First-principles data

| crystal | case | functional | remark | result |
|---|---|---|---|---|
| otherwise H-terminated Si(001)-(2×1) | reaction BH3(g) → BH2* + H* (dissociative adsorption; BH2 goes to the Ge atom and H to the Si atom) at the two atoms of one dimer (bare Si and bare Ge), slab model with a 2.36 nm² lateral cell | ωB97M-V//r²SCAN+rVV10 | r2SCAN+rVV10 missed its lab check on barriers | transition-state energy relative to the adsorbed state 0.02 eV; E_TS relative to separated reactants -1.88 eV |
| clean molybdenum (110) surface | reaction CoCp(CO)2 → Co(C5H5)(CO)* + CO* (dissociative adsorption), slab model with a 1.12 nm² lateral cell | RPBE//r²SCAN+rVV10 | r2SCAN+rVV10 missed its lab check on barriers | transition-state energy relative to the adsorbed state 0.13 eV; E_TS relative to separated reactants -1.93 eV; activation energy for the back reaction 0.32 eV |
| amorphous SiO₂ surface with a coverage of 4.1 OH/nm² | etch step (*O)2SiCl2 + HF(g) → (*O)SiCl2F + *OH (HF breaking the Si-O back bond; once the site has reacted with 1 HCl), 1.45 nm² slab cell, reaction at the Si with starting bonds of 1.60 and 1.61 Å to O and 2.02 and 2.04 Å to Cl, of which the 1.61 Å one is cleaved | RPBE//r²SCAN+rVV10 | r2SCAN+rVV10 missed its lab check on barriers; one patch of a glass that a learned potential made; one site of one small amorphous model; the surface is metastable, as it has a lower form | intrinsic activation barrier (referenced to the adsorbed reactants) 1.52 eV; TS energy relative to isolated reactants 1.23 eV; energy barrier for the reverse reaction 1.81 eV |
| W(110)-(2×1)-O (0.5 ML, threefold hollow sites) | reaction Hf(NEtMe)4 → Hf(NEtMe)3* + NEtMe* (Hf(NEtMe)4 = tetrakis(ethylmethylamido)hafnium), 1.13 nm² of surface per supercell | optB88-vdW//r²SCAN+rVV10 | r2SCAN+rVV10 missed its lab check on barriers; crowded by its periodic images | ΔE‡ (from the adsorbed state) 0.11 eV; E_TS relative to the separated reactants -2.37 eV |
| amorphous InGaZnO4 with 6.9 OH per nm² | reaction O-H* + Hf(NMe2)4 → O-Hf(NMe2)3* + HNMe2 (Hf(NMe2)4 = tetrakis(dimethylamido)hafnium), 1.16 nm² cell | optB88-vdW//r²SCAN+rVV10 | r2SCAN+rVV10 missed its lab check on barriers; a lower path may exist; a lower, reacted state exists; one patch of a glass that a learned potential made; the slab has a lower form | ΔE‡ (from the adsorbed state) 0.83 eV |
| Y₂Si₂O₇ glass | reaction Si-O + H2O → Si-OH + H-O of one molecule with one Si-O bond, attack on Si with 4 O ligands, at one bond of length 1.62 Å selected for a low TS, leaving O attached to 1 Si and 2 Y at 94° and 126° relative to the bond | r²SCAN+rVV10 | barely checked against measurements; a learned potential made the glass; other bonds change too; probably about 0.2 eV too low, to judge by coupled cluster on molecules; the search is unsure in glasses with a metal; includes the molecule's move from another atom, where it may react more easily; the attacked bond doesn't fully break | transition-state energy above the molecule's lowest state beside the bond 1.35 eV |
| clean Ge(001)-(2×1) apart from the reaction site | reaction Br* + H* → HBr(g) (recombinative desorption) at neighbouring atoms of two dimers in one row (Ge-Br and Ge-H), slab model with a 2.56 nm² lateral cell | r²SCAN+rVV10 | this method missed its lab check on barriers; no saddle was found | activation energy E_a 1.97 eV |
| OH/H-terminated Si(100)-(2×1) (one of each per dimer, all OH on the same side of the dimer row) | reaction O-H* + SiMe3(NMe2) → O-SiMe3* + HNMe2 (SiMe3(NMe2) = (dimethylamino)trimethylsilane), 1.18 nm² of surface per supercell | ωB97M-V//r²SCAN+rVV10 | r2SCAN+rVV10 missed its lab check on barriers | ΔE‡ (from the adsorbed state) 0.49 eV; E_TS relative to the separated reactants -0.29 eV |
| clean (111) surface of copper | reaction C2H5S* + H2O → EtSH + OH* at a full inhibitor layer of ethanethiol (bound by EtSH → C2H5S* + ½ H2; 6.1 per nm²), 1.48 nm² of surface per supercell | rev-vdW-DF2//r²SCAN+rVV10 | r2SCAN+rVV10 missed its lab check on layers' densities and losses; a lower path may exist | ΔE‡ (from the adsorbed state) 1.01 eV; E_TS relative to the separated reactants 0.91 eV |
| amorphous HfO₂ (6.7 OH nm⁻²) with co-adsorbed MoCl₄ and Cl from MoCl₅ dissociation | reaction MoCl4* + H2 → MoHCl3* + HCl, 1.19 nm² of surface per supercell | optB88-vdW//r²SCAN+rVV10 | not checked against measurements; one patch of a glass that a learned potential made | ΔE‡ (from the adsorbed state) 1.15 eV; E_TS relative to the separated reactants 1.10 eV; adsorbed-product state energy with respect to the isolated reactants 0.92 eV; ΔE, separated reactants → separated products 1.42 eV; ΔE_r for non-interacting reactants going to non-interacting products, with the surface annealed 1.22 eV; reaction energy for desorption of the gaseous product 0.50 eV |
| β-Si3N4(0001) with 6.0 NH2 and 6.0 NH per nm² | reaction N-SiH2I* + NH2 → N-SiHI* + NH3 (hydrogen abstraction by a radical; following N-H* + SiH2I2 → N-SiH2I* + HI; the grafted Si is bonded to one NH of the surface), 1.50 nm² cell | HSE06-D3(BJ)//r²SCAN+rVV10 with a CCSD(T) cluster correction | not checked against measurements | transition-state energy above the adsorbed reactants 0.23 eV; TS energy relative to isolated reactants 0.02 eV; back-reaction barrier from the surface-bound products 1.19 eV; overall activation energy (maximum energy increase from any state to any later state, including desorption) 0.29 eV |
| bare a-Al₂O₃ | reaction MoOCl4 → MoOCl3* + Cl*, 1.11 nm² of surface per supercell | HSE06-D3(BJ)//r²SCAN+rVV10 | r2SCAN+rVV10 missed its lab check on barriers; one patch of a glass that a learned potential made; the adsorbed molecule has a nearly broken bond | ΔE‡ (from the adsorbed state) 1.17 eV |
| GaP(001)-2×2:H | reaction Mg(C5H5)2(g) + H* → MgC5H5* + C5H6(g) (exchange with a surface group; the molecule's C atom bonds to the surface group's H atom, and the rest of the molecule stays on the surface) at a surface P atom, one hydrogen atom per dimer, 1.18 nm² surface cell | RPBE//r²SCAN+rVV10 | not checked against measurements | transition-state energy relative to the adsorbed state 1.10 eV; E_TS relative to separated reactants 1.85 eV; reverse barrier height with respect to the products in their adsorbed state 1.14 eV; overall activation energy, largest rise from any state to a later one, with desorption included 1.85 eV |
| OH-terminated amorphous TiO₂ (4.1 OH nm⁻²) | reaction EtOH → OEt* + H* (by O-H scission; EtOH = ethanol), 1.46 nm² of surface per supercell | optB88-vdW//r²SCAN+rVV10 | r2SCAN+rVV10 missed its lab check on barriers; one patch of a glass that a learned potential made; the saddle may be that of another motion | ΔE‡ (from the adsorbed state) 0.49 eV; E_TS relative to the separated reactants -0.67 eV |
| bilayer-stepped 4H-SiC(0001̄), otherwise H-saturated | reaction F* + H* → HF(g) (recombinative desorption) at an atom of a step's edge and a top atom bonded to it (Si-F and C-H), slab model with a 2.62 nm² lateral cell | HSE06-D3(BJ)//r²SCAN+rVV10 | r2SCAN+rVV10 missed its lab check on barriers; the saddle may be that of another motion | activation energy E_a 4.02 eV; reverse barrier height with respect to the products in their adsorbed state 0.00 eV; overall activation energy, largest rise from any state to a later one, with desorption included 4.34 eV |
| Ta₂O₅ glass | reaction Ta-O + NH3 → Ta-NH2 + H-O of one molecule with one Ta-O bond, for the bond with the lowest-lying transition state identified | r²SCAN on r²SCAN+rVV10 geometries | barely checked against measurements; a learned potential made the glass; probably about 0.2 eV too low, to judge by coupled cluster on molecules; the search is unsure in glasses with a metal; the attacked bond doesn't fully break; a higher saddle may lie on the way | transition-state energy above the molecule's lowest state beside the bond 0.75 eV |
| disordered RuO2 layer on Ru(0001), with 3.8 OH per nm² (a model of ruthenium's native oxide) | reaction O-H* + SiMe3(NMe2) → O-SiMe3* + HNMe2 (SiMe3(NMe2) = (dimethylamino)trimethylsilane), 1.57 nm² cell | r²SCAN+rVV10 | this method missed its lab check on barriers; a structure isn't fully relaxed; includes a change of the surface's moments; includes a rearrangement of the surface; its electronic state is in doubt; one patch of a glass that a learned potential made; other bonds change too | ΔE‡ (from the adsorbed state) 0.94 eV |